At the MS0 level, RbK2LaBr6 (R3) shows a volume of 42.1 Å³/atom. At the r2SCAN meta-GGA level, BaCaAg2Te2F2 (P4mm) shows a density of 6.187 g/cm³, a mean distance to the nearest neighbour of 2.692 Å, a lattice constant a of 4.338 Å, a lattice constant c of 9.790 Å and a mean distance from the Ca site to its 4 nearest neighbours of 2.435 Å. According to r2SCAN meta-GGA, Y2Ru3Ni (R-3m) (on the lattice of Sc2Ru3Ni) has a mean distance to the nearest neighbour of 2.684 Å and a mean distance from the Y site to its 16 nearest neighbours of 3.012 Å. According to r2SCAN meta-GGA, InAl3P3Sb (Pmm2) (-1.5% biaxial strain in the (001) plane) has a theoretical band gap of 1.05 eV. According to r2SCAN meta-GGA, zinc-blende MgSe has an energy relative to the wurtzite structure of 5.31 meV/atom. At the BLYP level, Sc4C2SbAs (P-6m2) shows a density of states within about 0.2 eV of the Fermi level of 0.334 states/eV per atom. According to r2SCAN meta-GGA, A15 Nb3Sn (Pm-3n) (+1.6% uniaxial strain along [001]) has a density of 8.821 g/cm³, a mean distance to the nearest neighbour of 2.692 Å, a shortest distance from Nb to its first shell of neighbours of 2.558 Å, a longest distance from Nb to its first shell of neighbours of 3.307 Å and a mean transverse strain of -0.654 %. As measured, unstrained Nb3Sn (Cr3Si type, Pm-3n) has a density of 8.92 g/cm³ (from X-ray cell, X-ray density). At the SG4 level, V2WMo (Fm-3m) (at 3 GPa) (remark: without LO-TO splitting) shows a top optical phonon of 302 cm-1. According to PET-OMat-S+D3(BJ) (machine-learned potential), ZrSHCl (R3m) (-1.2% uniaxial strain along [1-100]) has a lowest optical phonon at the zone centre (negative if imaginary) of 185.3 cm⁻¹. At the r2SCAN meta-GGA level, L21 Co2MnGa (+4.5% uniaxial strain along [111]) shows a lowest optical phonon at the zone centre (negative if imaginary) of 187.3 cm⁻¹. At the BLYP level, Zr2GaN (P6_3/mmc) shows a theoretical band gap of 0.00 eV. According to PET-OMat-S (machine-learned potential), MgYIr4 (F-43m) (remark: without LO-TO splitting) has a top optical phonon of 241 cm-1. According to r2SCAN meta-GGA, Si (Ia-3) (-2% biaxial strain in the (001) plane) has a density of 2.626 g/cm³, a mean distance to the nearest neighbour of 2.312 Å, a shortest distance from Si to its first shell of neighbours of 2.312 Å, a longest distance from Si to its first shell of neighbours of 2.377 Å and a strain normal to the (001) plane of 0.884 %. Experimentally, Si (Si-III (gamma), cubic, Ia-3) has a density of 2.559 g/cm³ (metastable, after pressure release). According to rVV10, F (R-3m) (at 4.5 GPa) has a lowest optical phonon at the zone centre (negative if imaginary) of 65.68 cm⁻¹. At the DFT (PBEsol) level, KCdSbBrF5 (P1) shows a mean electron mass of 1.29 m_e. At the DFT (PBEsol) level, Mo4V2C3 (P31m) shows a volume of 11.7 Å³/atom. At the DFT (PBEsol) level, BaSr3N4Cl2 (P1) shows a bulk modulus of 46 GPa. At the MACE-MPA-0 (machine-learned potential) level, PdAuNiSn2 (P3m1) (+1% biaxial strain in the (10-10) plane) (remark: without LO-TO splitting) shows a top optical phonon of 193 cm-1. According to SOGGA, La2PtPdP2 (P-6m2) (+2% biaxial strain in the (0001) plane, other dimensions held) has a density of states within about 0.2 eV of the Fermi level of 0.326 states/eV per atom, an energy relative to the unstrained cell of 16.03 meV/atom and a mean in-plane stress, positive in tension of 6.152 GPa. At the PET-MAD-S 1.6 (machine-learned potential) level, PbCd3SeTe3 (Pmm2) shows a lowest optical phonon at the zone centre (negative if imaginary) of 23.08 cm⁻¹. According to HSE06 hybrid DFT, LaThN2I (P2_1/m) (at 2 GPa) has a volume of 25.0 Å³/atom. According to r2SCAN meta-GGA, Ga3Al2P2Sb3 (R3m) (-0.5% biaxial strain in the (0001) plane) has an energy relative to the unstrained cell of 0.599 meV/atom and a mean in-plane stress, positive in tension of -0.766 GPa. At the DFT-LDA level, LaIrIn3 (I4mm) shows a volume of 23.3 Å³/atom. According to HSE06 hybrid DFT, Ge3Pb6C (R3m) has an energy of formation of 0.62 eV/atom.